First-principles data

formula & space group & method & remark & energy of mixing from SrHOBr and BaHOBr in the P3m1 structure [meV/atom] \\
\hline
Ba2SrH3O3Br3 & No. 146 & HSE06 & doubtful: it includes the strain energy of another functional's geometry & -3.521 \\